Within r²SCAN, triclinic Li₂NbSbO₆ (P1̄) (remark: without LO-TO splitting) is found to have a highest Γ-point phonon frequency of 790 cm^-1. rhombohedral Tl₂Mg(CO₃)₂ (R3̄m) was studied in HSE (remark: without LO-TO splitting), where its highest Γ-point phonon frequency equals 1484 cm^-1. Within r2SCAN+rVV10, monoclinic Pb₂SnBr₆ (C2/m) (remark: without LO-TO splitting) is found to have a highest Γ-point phonon frequency of 153 cm^-1. Within r²SCAN, rhombohedral Ca₂ScAsO₆ (R3̄) (remark: without LO-TO splitting) is found to have a highest Γ-point phonon frequency of 805 cm^-1. hexagonal Li₄(BH₄)Cl₃ (P6₃cm) was studied in r²SCAN (remark: without LO-TO splitting), where its highest Γ-point phonon frequency equals 2492 cm^-1. tetragonal LiCuO₂ (P4₁2₁2) was studied in r2SCAN+rVV10 (remark: without LO-TO splitting), where its highest Γ-point phonon frequency equals 656 cm^-1. KTaF6 (P42/mcm) was studied in r2SCAN+rVV10 (remark: without LO-TO splitting), where its highest Γ-point phonon frequency equals 699 cm^-1. Within r2SCAN+rVV10, orthorhombic WOBr₃ (Immm) (remark: without LO-TO splitting) is found to have a highest Γ-point phonon frequency of 471 cm^-1.